First-principles data

Crystal & Symmetry & Theory & Volume [Å³ per atom] \\
\hline
ZnIn5 & Cmmm & r²SCAN & 25 \\